DFT results

α-As₂Se₃, titanium-for-arsenic substitution, Wyckoff position 4e, coordinated by 3 Se at 2.42 Å on average
functional: DD-RSH-CAM
remark: this charge state isn't settled
d_NN(Ti–Se) at q = +1: 2.34 Å
off-center distance of the Ti dopant, charge state +1: 0.51 Å
d_NN(Ti–Se) at q = 0: 2.45 Å
off-center distance of the Ti dopant, charge state 0: 0.39 Å
d_NN(Ti–Se) at q = -2: 2.46 Å
off-center distance of the Ti dopant, charge state -2: 0.67 Å

rhombohedral InSe, interstitial titanium
functional: HSE06
remark: this charge state isn't settled
d_NN(Ti–Se) at q = +2: 2.74 Å

ZnSe, interstitial titanium
functional: DD-RSH-CAM
d_NN(Ti–Se) at q = +3: 2.44 Å
d_NN(Ti–Zn) at q = +2: 2.73 Å
d_NN(Ti–Zn) at q = +1: 2.67 Å

2H-WSe₂, interstitial titanium
functional: HSE06
d_NN(Ti–Se) at q = +2: 2.60 Å
d_NN(Ti–Se) at q = +1: 2.60 Å
d_NN(Ti–Se) at q = 0: 2.59 Å